DFT results

| crystal | symmetry | system | theory | remark | result |
|---|---|---|---|---|---|
| Cu | Fm-3m | cleavage through a sheet of Ag on Cu sites in the (111) plane, silver sheet concentration 18.09/nm², equivalent to 1 in each primitive planar cell, neutral supercell, split at an interlayer distance of 2.06 Å | r²SCAN | - | rigid separation energy (at a rigid opening of 2.2 Å) 1.934 J/m²; rigid separation energy (rigidly separated, far apart) 2.115 J/m² |
| gaseous SbH2(NHtBu)⁻ | - | doublet, anion of: (tert-butylamido)dihydridoantimony | ωB97X-D3(BJ) | the ion is at best metastable | highest Hirshfeld spin population on one lone H on the central Sb 0.09; Hirshfeld spin population on the tert-butylamido ligand 0.28 |
| α-quartz SiO2(10-10) with a vicinal silanol density of 7.6 nm⁻² | - | loss peak (mostly the O-H stretch of weakly hydrogen-bonded OH bonded to Si) in the infrared difference spectrum (after less before, reacting groups only, field normal to the surface, 20 cm-1 line width) of the step O-H* + SiMe3(NMe2) → O-SiMe3* + HNMe2, lateral cell size 1.3 nm² | r2SCAN+rVV10 | such values missed their lab check in r2SCAN+rVV10; the product may have lower forms | harmonic wavenumber 3634 cm-1 |
| amorphous oxide of In and Zn in the atomic ratio 1:5 | - | Zn atom (neighbours O at 1.83, 1.89 and 1.94 Å; nearest metal Zn at 2.65 Å; 2.32 Å from the defect) at an O vacancy (charge +2; the missing O was bonded to 2 In and 2 Zn; nearest metals Zn at 2.3 Å, Zn at 2.4 Å, In at 2.4 Å, In at 2.7 Å and Zn at 2.9 Å) | r²SCAN | not checked against measurements; a learned potential made the glass; without the cell's charged background, about 0.2 eV higher per unit of positive charge; with the core hole its sign may differ | initial-state Zn 1s binding-energy shift (relative to its element's mean in the defect-free film) 0.89 eV; initial-state Zn 1s binding-energy shift (relative to the same atom without the defect) 1.18 eV |
| reaction Ru(PhEt)(chd)* → Ru(chd)* + PhEt* on Ru(0001) precovered with 7.5 CO per nm² | - | 1.59 nm² cell, PhEt: ethylbenzene, chd: 1,3-cyclohexadiene | r2SCAN+rVV10//rev-vdW-DF2 | the same calculation in rev-vdW-DF2 missed its lab check on clean surfaces' barriers; DFT didn't follow the whole path; the saddle is mainly another motion than the bond's breaking | activation barrier from the adsorbed reactant 1.16 eV |
| Si(100)-(2×1) with Br-saturated dimers (1 Br on each dimer Si) | - | one impact of a neutral 25 eV Ne atom, normal incidence, aimed 0.1 Å from the highest Si atom, on a line passing 0.77 Å from an Br 2.1 Å above the top and 0.10 Å from an Si at the top, slab at 0 K | r2SCAN molecular dynamics | one trajectory, not a mean | greatest depth of the Ne (below the host's highest atom, negative above it) -2.81 Å; closest approach of the projectile to any Br atom 1.40 Å; closest approach of the projectile to any Si atom 2.93 Å; greatest recoil energy of any of the slab's Si atoms 0.72 eV; greatest recoil energy of any of the slab's Br atoms 8.43 eV |
| amorphous oxide of Ga and Zn in the atomic ratio 5:1 | - | O atom (bonded to 3 Ga; 3.39 Å from the defect) at interstitial H (charge -1; as a hydroxyl; nearest metals Zn at 2.5 Å, Ga at 2.5 Å, Ga at 2.5 Å, Ga at 2.6 Å and Ga at 2.8 Å) | LAK on r2SCAN geometries | such values missed their lab check; a learned potential made the glass; metals trap two of the electrons; includes a lasting rearrangement of the glass | quadrupole coupling C_Q of ¹⁷O 5.46 MHz |
| zinc-blende ZnS(110) slab bearing two intact H2S, one SH and one H for every three surface Zn atoms | - | band of the S-H stretch of weakly hydrogen-bonded SH2 bonded to Zn (the highest in wavenumber of 3 such; one mode per cell) at the reacting site before the step S-H* + SiMe3(NMe2) → S-SiMe3* + HNMe2, lateral cell size 1.2 nm² | r2SCAN+rVV10 | - | mean length of the stretching bonds 1.360 Å; Cartesian force constant between the bond's two atoms (along the bond) 21.7 eV/Å²; hydrogen-bond length from H to S 2.47 Å |
| reaction of Al(CH3CH(CH2)CH3)3* with RuCl4* to form Al(CH3CH(CH2)CH3)3Cl* and RuCl3* on Al-terminated RuAl(100) | - | - | rev-vdW-DF2 | this method missed its lab check; a lower minimum lies just before the saddle; further bonds break past the saddle | activation barrier from the separately adsorbed reactants 0.44 eV |
| m-ZrO2 (111) slab in vacuum (P21/c, 6 cation layers) | - | bare, doped with 1 La for Zr and 1 interstitial H per 49 Å² cell, dopants in the middle layers | r2SCAN+rVV10 | not checked against measurements | solution energy (taking up hexagonal La2O3 and H2O and giving off monoclinic ZrO2) 0.665 eV per La; magnitude of the change on doping in the vacuum-level step 0.04 eV |
| AlAs (space group F-43m) doped with Si to 1.4×10²¹ cm⁻³ (6.25% substitution of Al) | - | without spin-orbit coupling, periodic arrangement of neutral dopant atoms, undoped bulk r2SCAN cell dimensions | r²SCAN | not checked against measurements | band velocity relative to the undoped band's (corrected for the array's band folding, at the Fermi surface) 0.88; spectral weight kept by the unfolded band (at the Fermi surface) 76 %; share of the band on Si (at the Fermi surface) 15 %; share of the band on the replaced atom before doping (at the Fermi surface) 4.0 % |
| AlCl3 adsorbed on Al/Ni-terminated NiAl(110) precovered with 3.0 Me-amd per nm² | - | 1.64 nm² cell, Me-amd: N,N'-dimethylacetamidinate | r2SCAN+rVV10//rev-vdW-DF2 | the same calculation in rev-vdW-DF2 missed its lab check on clean surfaces | adsorption energy (negative if bound) -1.35 eV |
| h-BN | P6_3/mmc | H_i-C_N associate, at the measured lattice, charge 0, atom: N with 3 B at 1.44 to 1.45 Å, 2.5 Å from the defect | HSE06 ΔSCF on r2SCAN geometries | such values missed their lab check | core-level N 1s binding-energy shift (relative to the perfect crystal) -0.12 eV |
| amorphous oxide of Ga and Zn in the atomic ratio 2:1 | - | O atom (bonded to 1 Ga and 2 Zn at 1.85 to 2.02 Å), defect-free quenched configuration #5 | r²SCAN | such values missed their lab check; a learned potential made the glass | quadrupole coupling C_Q of ¹⁷O 6.41 MHz; field-gradient asymmetry η 0.43 |
| MgZn3Se4 | P-43m | Sb on Mg's site, an ordered alloy | r²SCAN | - | distance from the Sb atom to its nearest neighbour, Se (charge +3) 2.54 Å; displacement of the Sb atom from the lattice site (charge +3) 0.01 Å; distance from the Sb atom to its nearest neighbour, Se (charge +2) 2.67 Å; displacement of the Sb atom from the lattice site (charge +2) 0.00 Å; distance from the Sb atom to its nearest neighbour, Se (charge +1) 2.76 Å; displacement of the Sb atom from the lattice site (charge +1) 0.00 Å |
| ZrN | Fm-3m | dissolved Bi, rich limits from the elemental reference phases or the onset of spontaneous vacancy formation, neglecting secondary compound phases | r²SCAN | this method missed its lab check | equilibrium activation energy of diffusion by Zr vacancies, from its most stable site (Zr-rich) 6.15 eV; equilibrium activation energy of diffusion by N vacancies, from its most stable site (Zr-rich) 3.50 eV; equilibrium activation energy of diffusion by Zr vacancies, from its most stable site (N-rich) 3.93 eV; equilibrium activation energy of diffusion by N vacancies, from its most stable site (N-rich) 10.15 eV |
| tetragonal SrTiO3 | I4/mcm | Tc on Ti's site, charge +3, atom: O with 1 Tc at 1.86 Å, 1 Ti at 2.16 Å and 4 Sr at 2.75 to 2.90 Å, 1.9 Å from the defect | HSE06 ΔSCF on r2SCAN geometries | such values missed their lab check | core-level O 1s binding-energy shift (relative to the same site in the perfect crystal) 0.82 eV; core-level O 1s binding-energy shift (relative to the mean over O's sites in the perfect crystal) 0.83 eV |
| bond cleavage in adsorbed SiF2I2 yielding SiF2I* + I* on the Mo/Si termination of tetragonal MoSi2(110) | - | - | optB88-vdW//rev-vdW-DF2 | the same calculation in rev-vdW-DF2 missed its lab check | activation barrier from the adsorbed reactant 0.07 eV; energy of the transition state relative to the gas-phase reactant -2.12 eV |
| the gas-phase dissociative ionization e⁻ + Se(NH2)(OtBu) → Se(NH2) + OtBu⁺ (rearranged) + 2 e⁻ | - | - | B2GP-PLYP-D3(BJ)//ωB97X-D3(BJ) | not checked against measurements | thermochemical threshold energy at 0 K 8.12 eV |
| quartz-type GeO2 | - | point defect Y_Ge, charge +2, spin 3/2, about C1 symmetry, nucleus: Ge with 4 O at 1.74 to 1.79 Å, 1.79 Å from the atom with the most spin | DD-PBE0 on HSE06 geometries | a lower, rearranged state exists; a state with opposed spins is lower; the ground state is unsure; the sign means little, as η is near 1 | quadrupole coupling eQVzz/h of ⁷³Ge 11.7 MHz |
| Ru2Al3 | I4/mmm | C trapped at a vacancy of Al, most favorable of the nonequivalent Al sites, C surrounded by 4 Ru and 1 Al atoms | RPBE on rescaled r2SCAN geometries | not checked against measurements | binding energy of interstitial C to the vacancy (positive if they attract, without zero-point energy) 2.08 eV; binding energy of interstitial C to the vacancy (positive if they attract, with zero-point energy from r2SCAN) 2.09 eV |
| HfSiO4 | I4_1/amd | Si_Hf-N_O associate, lowest-energy configuration for each charge state | HSE06 | not checked against measurements | transition level above valence band (0/-1) 2.49 eV; pressure coefficient of the transition level's height above the valence band (0/-1) 35 meV/GPa; pressure coefficient of the transition level's depth below the conduction band (0/-1) -11 meV/GPa |
| amorphous oxide of In and Ga in the atomic ratio 1:5 | - | Ga atom (bonded to 4 O; 3.05 Å from the defect) at an O vacancy (charge +2; the missing O was bonded to 1 In and 2 Ga; nearest metals Ga at 2.1 Å, In at 2.3 Å, Ga at 3.1 Å, Ga at 3.5 Å and In at 3.6 Å) | LAK on r2SCAN geometries | such values missed their lab check; a learned potential made the glass | quadrupole coupling C_Q of ⁷¹Ga -31.8 MHz |
| the reaction SiH3N(CH3)2* → SiH2N(CH3)2* + H* on Ni-terminated δ-Ni2Si(100) (axes b < a < c) precovered with 3.8 N(CH3)2 per nm² | - | 1.05 nm² cell | r2SCAN+rVV10//rev-vdW-DF2 | the same calculation in rev-vdW-DF2 missed its lab check on clean surfaces' barriers; the surface itself rearranges; the layer rearranges into a higher form than its reference, and a lower one may exist | activation barrier from the adsorbed reactant 0.16 eV; energy of the transition state relative to the gas-phase reactant -1.61 eV; energy of the transition state less that on the clean surface, both relative to the gas 0.82 eV |
| baddeleyite-type HfO2 | - | N_O-N_O associate, first O site 3-coordinate by Hf, mean 2.08 Å, second O site 3-coordinate by Hf, mean 2.08 Å, spin-only moments 1 μB (charge +3) and 2 μB (charge +2), charge +2 in a higher-lying local minimum | r²SCAN | it has rearranged away from the named sites; the host also self-traps holes; such barriers missed their lab check, and real ones can be far lower | Marcus capture barrier (hole capture at charge +2) 0.01 eV |
| clean Ag(111) | - | ordered monolayer of the sulfonic acid C4H10O3S (R-SO3H → RSO3* + ½ H2, R = butyl), 3.97 molecules/nm², 2 per cell | BEEF-vdW on rev-vdW-DF2 geometries | not checked against measurements | reaction energy per molecule (from the uncoated surface and the gas, negative if favourable) -0.82 eV; work function of the uncoated surface 4.67 eV |
| formation of W(GeH3O)(OH)Cl2 from WO2Cl2 and GeH4 via gas-phase addition | - | - | transition-state theory with Eckart tunneling on PW6B95-D3(BJ)//ωB97X-D3(BJ) | not checked against measurements; needs a change of spin, so may be far slower; may be far slower at low pressure; a path in another spin may be far faster; strong spin-orbit coupling is left out | log10 of the rate constant in cm³ molecule⁻¹ s⁻¹ (100 °C, singlet path, high-pressure limit) -42.0; log10 of the rate constant in cm³ molecule⁻¹ s⁻¹ (200 °C, singlet path, high-pressure limit) -36.0; log10 of the rate constant in cm³ molecule⁻¹ s⁻¹ (300 °C, singlet path, high-pressure limit) -32.0; log10 of the rate constant in cm³ molecule⁻¹ s⁻¹ (400 °C, singlet path, high-pressure limit) -29.2 |
| amorphous oxide of In and Zn in the atomic ratio 1:1 | - | O atom (of a hydroxyl; neighbours In at 2.08 Å (which has 5 O), In at 2.29 Å (6 O), In at 2.44 Å (6 O); H at 0.971 Å; 0.97 Å from the defect) at interstitial H (charge -1; as a hydroxyl; nearest metals In at 2.6 Å, In at 2.7 Å, In at 3.2 Å, In at 3.2 Å and In at 3.4 Å) | r2SCAN ΔSCF | a learned potential made the glass; it may ionize in a larger cell; metals trap two of the electrons, and in HSE06 such forms are almost never as stable as charge +1; without the cell's charged background, about 0.2 eV higher per unit of positive charge | core-level O 1s binding-energy shift (relative to its element's mean in the defect-free film) 1.56 eV |
| rutile TiO2 | P4_2/mnm | point defect W_Ti, charge 0, spin 1, about Cs symmetry, nucleus: Ti with 6 O at 1.93 to 2.00 Å, 3.56 Å from the atom with the most spin | PBEsol on HSE06 geometries | - | net spin on the atom (in its Voronoi cell) 0.093 electrons |
| P-4m2 Si3Ge with 2.5×10²⁰ N atoms/cm³ occupying 0.694% of the Si positions | - | ordered alloy, q = 0 dopants in a periodic supercell, 4 Si first neighbours, undoped-host r2SCAN lattice parameters, site symmetry Cs, scalar-relativistic | r²SCAN | not checked against measurements | computed change in the band gap on doping (between the host-like band edges) 0.016 eV |
| missing O atom near the SiO2-on-4H-SiC interface on the polar faces (model 3) | - | depth 5.3 Å in a-SiO2 from interface 1, on Si-face 4H-SiC (0001), site with 2 Si bonds | HSE06 | one site in one model | net spin moment (charge state +2) 0.00 μB; shortest distance across the vacancy, Si-Si (charge state +2) 5.63 Å |
| 4H-SiC | P6_3mc | O_i-Sc_Si associate, 4H polytype, charge +1, spin 1, on the quasi-cubic site of Si, about C1 symmetry, nucleus: Si with 1 O at 1.68 Å and 3 C at 1.84 to 1.86 Å, 2.63 Å from the atom with the most spin | HSE06 | the ground state is unsure; the isotropic part lacks core polarization | isotropic ²⁹Si hyperfine coupling a -15.9 MHz; axial ²⁹Si hyperfine coupling b (A∥ = a + 2b) -2.03 MHz |